Calculated properties

Pt on Al's site in α-Al2O3 [R-3c] (charge -3, Pt relaxed off the site, no free-carrier scattering, 1e20 defects/cm³, averaged over directions) was studied in HSE06 (partly with r2SCAN force constants) + T-matrix and Boltzmann transport (remark: the same calculation in r2SCAN missed its lab check on dopants that give free carriers; the defect's scattering is probably a little low; may not be converged in the phonon mesh), where its reduction in lattice thermal conductivity at 300 K equals 48 % and its additional thermal resistivity at 300 K equals 25 m K/kW.
An iron-for-aluminum substitution in OsAl [Pm-3m] (Δμ<sub>i</sub> ≤ 0 and vacancy E<sub>f</sub> ≥ 0 as the only bounds on the rich limits, no limits from other compounds) was studied in PBEsol on r2SCAN geometries (remark: not checked against measurements), where its Fe impurity formation energy in the Os-rich limit, referenced to bulk Fe equals 0.26 eV and its Fe impurity formation energy in the Al-rich limit, referenced to bulk Fe equals 0.97 eV.
An In atom (bonded to 5 O at 2.06 to 2.47 Å) in amorphous indium gallium oxide with an atomic In:Ga ratio of 2:1 (defect-free, melt-quenched sample 3) was studied in r2SCAN (remark: such values missed their lab check, which had only other elements; a learned potential made the glass), where its ¹¹⁵In quadrupole coupling C_Q (eQV_zz/h) equals 341 MHz and its asymmetry parameter η of the electric field gradient tensor equals 0.70.
Within r2SCAN+rVV10, the removal of one surface atom as CoO(g) on initially bare CoSi2(111), ending in a Si-Co-Si trilayer, after adsorbing 3.6 O per nm² (1.10 nm² cell) (remark: not checked against measurements; a rebuilt layer, which a real surface needn't reach; an upper bound) is found to have an energy required for removal at the least strongly held site found, any ligands being taken from the surface of 8.38 eV.
HfSSe over HfS<sub>2</sub> (Se, Hf and S planes from the bottom up) under AbC AcB-to-AbC BaC sliding (site letters run upward, cations lowercase and anions uppercase, layers constrained to equal in-plane lattice constants) was studied in optB86b-vdW (remark: not checked against measurements), where its a equals 3.640 angstrom, its change in electrostatic potential difference across the slab (vacuum above minus vacuum below) equals -124.0 mV and its 2D ferroelectric polarization (half the magnitude of the out-of-plane dipole change per area on switching) equals 0.549 pC/m.
Ar trapped at a vacancy of Ti in Ti<sub>2</sub>N [P4<sub>2</sub>/mnm] (Ar coordinated by 4 N and 5 Ti, vacancy formation energy included, Ar referenced to Ar gas and removed Ti to elemental Ti) was studied in RPBE on rescaled r2SCAN geometries (remark: not checked against measurements), where its solution energy without ZPE correction equals 8.33 eV and its ZPE-corrected solution energy (ZPE from r2SCAN) equals 8.37 eV.
Within HSE06 on r2SCAN geometries, a Ga atom (bonded to 4 O; 3.75 Å from the defect) at an O vacancy holding two H (charge 0; as two H on metals; the missing O was bonded to 2 Ga and 1 Zn; nearest metals Ga at 1.7 Å, Zn at 1.8 Å, Ga at 2.1 Å, Ga at 3.0 Å and Ga at 3.3 Å) in amorphous gallium zinc oxide with an atomic Ga:Zn ratio of 2:1 (remark: such values missed their lab check; a learned potential made the glass) is found to have a nuclear quadrupole coupling constant C_Q of ⁷¹Ga of 10.8 MHz.
Within r2SCAN+rVV10, SiH3(NMe2) adsorbed on α-quartz SiO2(0001) with 9.7 F per nm² (molecular adsorbate, areal density 0.70 nm⁻²) is found to have a Bader charge on the adsorbate (net, positive for electron loss) of 0.04 e and an adsorption-induced vacuum level shift of -0.04 eV.
The reaction Ga(CH3)3(g) → Ga(CH3)2* + CH3* (dissociative adsorption; Ga(CH3)2 goes to the As atom and CH3 to the In atom) at two bonded surface atoms (bare In and bare As) on adsorbate-free GaAs(110) (A = 1.35 nm² per surface cell) was studied in r2SCAN+rVV10, where its zero-point energy correction to the reaction energy from the separated reactants to the product equals 0.05 eV.
CH<sub>2</sub>OH* → CHOH* + H*, Al/Cu-terminated η2-CuAl(001), axes b < c < a was studied in harmonic transition-state theory on RPBE//rev-vdW-DF2, where its log10 of the forward rate constant in s⁻¹ at 200 °C equals -2.4, its log10 of the forward rate constant in s⁻¹ at 300 °C equals 0.4, its log10 of the forward rate constant in s⁻¹ at 400 °C equals 2.5 and its log10 of the reverse reaction rate per site in s⁻¹ at unit coverages and 300 °C equals 7.1.
An O atom (bonded to 1 In and 2 Ga; 3.42 Å from the defect) at an O vacancy (charge 0; the missing O was bonded to 1 In, 2 Ga and 1 Zn; nearest metals Ga at 1.5 Å, Zn at 1.7 Å, Ga at 2.3 Å, In at 2.3 Å and Ga at 3.5 Å) in In-Ga-Zn oxide (amorphous, 1:4:1 metal atomic ratio) was studied in r2SCAN (remark: not checked against measurements; a learned potential made the glass; with the core hole its sign may differ), where its initial-state ΔBE(O 1s) vs. the O mean in the defect-free film equals 0.07 eV and its O 1s BE shift (initial state only, same atom, defective minus pristine) equals 0.04 eV.
An ordered monolayer of the amine C10H6F17N (R-NH2 → RNH2*, R = 1H,1H,2H,2H-perfluorodecyl) on unpassivated θ-TaN(0001), Ta-terminated (molecules packed at 3.36 per nm², 1 to a cell) was studied in BEEF-vdW on rev-vdW-DF2 geometries (remark: not checked against measurements; the uncoated surface has a lower, rebuilt form), where its reaction energy per molecule relative to the uncoated surface and gas-phase molecules (negative = favorable) equals -1.87 eV.
Migration of the oxygen interstitial in Ti<sub>3</sub>SiC<sub>2</sub> [P6<sub>3</sub>/mmc] (stable site: O in place of C, C pushed out, fastest path inside the (001) plane, 1 bar partial pressure of O<sub>2</sub>, dilute, no compound forming) was studied in r2SCAN + harmonic transition-state theory (remark: not checked against measurements; the lowest interstitial has a host atom off its site, which may take a high barrier to reach; reaching this path from the most stable site may cost more; beyond the dilute limit, so only a formal value), where its log10 P (permeability in atoms/m/s, T = 100 °C) equals 38.4, its log10 P (permeability in atoms/m/s, T = 400 °C) equals 29.2 and its log10 P (permeability in atoms/m/s, T = 800 °C) equals 25.0.
A C atom (bonded to 3 H and C; 2.7 Å above the adsorbate-free surface's top heavy atom) of intact adsorbed AlEt3 on bare GaAs(110) (coverage 0.74 per nm²) was studied in r2SCAN ΔSCF on r2SCAN+rVV10 geometries (remark: its lab check passed, but had no case like this; partly dissociated, with a bond stretched by over 18%), where its C 1s BE (vs. E<sub>vac</sub> of the adsorbate-free surface, one-point calibration to experiment) equals 289.97 eV.
Within r2SCAN molecular dynamics, the recoil ejection of Si from the surface of bare Si(111), with adatoms and rest atoms (2×2) (one recoil event of 6.834 eV, momentum normal to the surface and toward the vacuum, outermost Si held to the surface by 4 Si–Si bonds, 1.54 nm² cell at 0 K) is found to have a surface-normal KE of Si (t = 8.04 fs) of 5.83 eV, a surface-normal KE of Si (t = 17.19 fs) of 4.09 eV, a surface-normal KE of Si (t = 26.39 fs) of 2.69 eV, a surface-normal KE of Si (t = 40.66 fs) of 1.49 eV, a surface-normal KE of Si (t = 59.53 fs) of 0.89 eV and a surface-normal KE of Si (t = 82.85 fs) of 0.55 eV.
monolayer MgCl<sub>2</sub> on monolayer HfS<sub>2</sub> in antiparallel AbC BaC stacking (site letters run upward, cations lowercase and anions uppercase, layers constrained to equal in-plane lattice constants) was studied in rev-vdW-DF2 (remark: not checked against measurements), where its vacuum-aligned VBM (upper-side vacuum) equals -6.450 eV and its CBM energy referenced to the top-surface vacuum level equals -5.256 eV.
Magnesium diffusion by exchange with a vacancy in ScAl [Pm-3m] (replacing aluminum, with an aluminum-site vacancy as its partner) was studied in optB86b-vdW on r2SCAN geometries (remark: not checked against measurements), where its solute–vacancy binding energy (positive = attractive) equals 0.00 eV.
the reaction Cu(hfac)* + H* → Cu* + Hhfac* on Al/Cu-terminated θ-CuAl2(101) (Hhfac: hexafluoroacetylacetone (enol), hfac: hexafluoroacetylacetonate) was studied in optB88-vdW//rev-vdW-DF2 (remark: this method puts whole depositions too far uphill), where its reaction energy E<sub>rxn</sub>, non-interacting separate adsorbates equals 0.54 eV.
Within r2SCAN with half a core hole, an O atom (neighbours Ga at 1.83 Å (which has 4 O), Ga at 1.85 Å (4 O), In at 2.53 Å (6 O); 2.79 Å from the defect) at an O vacancy (charge +2; the missing O was bonded to 1 In and 3 Ga; nearest metals Ga at 1.8 Å, Ga at 2.3 Å, In at 2.8 Å, Ga at 3.2 Å and Ga at 3.5 Å) in amorphous indium gallium oxide with an atomic In:Ga ratio of 1:2 (broadening = 1 eV, energy calibrated to expt. ZnO peak) (remark: not checked against measurements; a learned potential made the glass) is found to have an oxygen K-edge photoabsorption cross section at peak 1 of 3 of 0.82 Mb, a peak absorption cross section at the oxygen K edge (2nd peak out of 3) of 1.10 Mb and an O K-edge XANES intensity at the top of peak 3 of 3 (as a cross section) of 0.82 Mb.
Within r2SCAN on r2SCAN+rVV10 geometries, a freestanding Hf<sub>0.5</sub>Zr<sub>0.5</sub>O<sub>2</sub> membrane with (010) faces and 6 cation layers, derived from the antipolar orthorhombic Pbca polymorph (indexed with a = 10.0 Å, b = 5.2 Å, c = 5.1 Å, Hf and Zr on alternating planes, each surface with 2 × (2 F in place of one O) per 51 Å²) (remark: not checked against measurements; the bare film is only metastable) is found to have a surface reaction energy for HF on the bare film, per O swapped for 2 F with H<sub>2</sub>O eliminated (negative if downhill) of -3.038 eV.
Within TASK, interstitial H near the interface of GeO2 on Ge(111) (1.5 Å into the amorphous GeO2 from interface 1, bonded to 1 O at charge +1, bonded to 1 O at charge -1) (remark: one site in one model; the H stays a proton, with its electrons on the stack's own atoms; the same calculation in HSE06 missed its lab check) is found to have an ε(+1/0) − E<sub>VBM</sub>, Ge of 0.22 eV and an ε(0/-1) − E<sub>VBM</sub>, Ge of 0.65 eV.
Within harmonic transition-state theory on optB88-vdW//rev-vdW-DF2, the surface reaction Rh(CH<sub>3</sub>)(CO)<sub>2</sub>(ads) + H(ads) → Rh(CO)<sub>2</sub>(ads) + CH<sub>4</sub>(ads) on Rh(100) (remark: the same calculation in rev-vdW-DF2 missed its lab check on barriers; the saddle is only one stage's, and another may be higher; DFT didn't follow the whole path) is found to have a log10(k<sub>f</sub>/s⁻¹) at 200 °C, per site at unit coverages of 7.3, a log10(k<sub>f</sub>/s⁻¹) at 300 °C, per site at unit coverages of 8.3, a log10(k<sub>f</sub>/s⁻¹) at 400 °C, per site at unit coverages of 9.0 and a log10 of the reverse reaction rate per site in s⁻¹ at unit coverages and 300 °C of 4.9.
interstitial hydrogen in amorphous indium magnesium oxide (In:Mg = 5:1) (realization no. 2 of the 145-atom cell) was studied in r2SCAN + transition-state theory (remark: a learned potential made the glass; the activation energy is too high, to judge by measurements on In-Ga-Zn oxides), where its diffusion activation energy of the defect (charge state +1, 100–400 °C) equals 1.48 eV and its log10 D<sub>0</sub> (cm²/s), q = +1, 100–400 °C equals -0.9.
Within r2SCAN+rVV10, a single Zr adatom on Re(0001) is found to have an adatom–Re bond length (shortest) at the most stable site of 2.60 angstrom, an elevation above the unadsorbed surface's outermost atom at the energetically lowest site of 2.03 angstrom, a net Bader charge at the lowest-energy adsorption site of 1.08 e, a magnitude of the adatom's Hirshfeld magnetic moment (spin only) at the lowest-energy site of 0.00 μB and a ΔE(hcp − fcc) of 0.187 eV.
Within PBEsol, the tetragonal polymorph of HfO<sub>2</sub> (P42/nmc) with 3.12% of its cation sites taken by Sc and 3.12% by V (0 GPa, Hf<sub>30</sub>ScVO<sub>64</sub> quasirandom supercell, single configuration) (remark: the same calculation in r2SCAN+rVV10 missed its lab check; the cell is held, and may deform if free; linear only in small fields; functionals disagree widely) is found to have a mean static relative permittivity at constant strain of 67.9, a lowest principal clamped static permittivity ε^S of 20.6, an intermediate principal static dielectric constant (strain-clamped) of 71.9 and a greatest principal value of the static relative permittivity tensor at zero strain change of 111.3.
An O atom (bonded to 4 Zn; 3.74 Å from the defect) at interstitial H (charge +1; as a hydroxyl; nearest metals Zn at 2.3 Å, Zn at 2.5 Å, Zn at 2.5 Å, Zn at 2.6 Å and Zn at 2.7 Å) in amorphous Ga-Zn oxide (Ga:Zn = 1:5) was studied in LAK on r2SCAN geometries (remark: such values missed their lab check; a learned potential made the glass), where its ¹⁷O NMR quadrupolar coupling parameter C_Q equals 1.63 MHz.
Within RPBE//rev-vdW-DF2, the reaction IrCp(CO)2* → Ir(cyclo[CCHCHCHCH])(CO)2* + H* on Ir(111) precovered with 5.0 O per nm² (in-plane cell area 1.61 nm²) (remark: an adsorbate's ring lies on the surface, and has nearly left its metal) is found to have a transition-state energy relative to the adsorbed reactant of 0.54 eV.
Within r2SCAN+rVV10, a HfSSe (Se-Hf-S from the bottom) on HfSe<sub>2</sub> bilayer in AbC CbA stacking (site letters run upward, cations lowercase and anions uppercase, layers constrained to equal in-plane lattice constants) (remark: not checked against measurements) is found to have a total energy relative to the AbC AcB stacking of 68.49 meV per unit cell, a vertical distance between the nearest atomic planes of adjacent layers of 3.741 angstrom and an electrostatic potential offset between vacuum plateaus (top minus bottom) of 75.0 mV.
Within ωB97M-V//ωB97X-D3(BJ), the gas-phase dissociation TiPh(OMe)3⁺ → Ti(OMe)3 + Ph⁺ (remark: not checked against measurements) is found to have a dissociation energy (T = 0 K) of 2.91 eV.
A C atom (bonded to 3 H and N; one of 8 alike) of intact adsorbed Ge(NMe2)4 on pristine Cu(111) (adsorption density 1.14 nm⁻²) was studied in r2SCAN on r2SCAN+rVV10 geometries, where its Bader charge on C in the ground state equals 0.30 e and its initial-state C 1s CLS range over like atoms (max − min) equals 0.32 eV.
an Na atom inserted into amorphous Ti<sub>35</sub>Al<sub>15</sub>N<sub>50</sub> (relaxed from the largest voids, site-averaged) was studied in r2SCAN (remark: this method missed its lab check; a learned potential made the glass; the glass settled further at some sites; single hops understate the barrier to diffusion), where its min E<sub>m</sub> (single hop) equals 2.07 eV and its E<sub>sol</sub> at the TS of the minimum-barrier hop (vs. bulk Na) equals 2.50 eV.
Within LC-ωPBE-D3(BJ)/SMD//B3LYP-D4 with no outer waters, the reaction [TeO(C<sub>2</sub>H<sub>4</sub>NO<sub>2</sub>)(OH)<sub>4</sub>]⁻(aq) + C<sub>2</sub>H<sub>5</sub>NO<sub>2</sub>(aq) ⇌ [TeO<sub>2</sub>(C<sub>2</sub>H<sub>4</sub>NO<sub>2</sub>)<sub>2</sub>(OH)]⁻(aq) + 2 H<sub>2</sub>O (ligand, in any protonation state: glycinate) (remark: not checked against measurements, and ωB97M-V/SMD's mean absolute error on binding constants is 9.3 log units) is found to have a log_10 K (25 °C) of -7.1.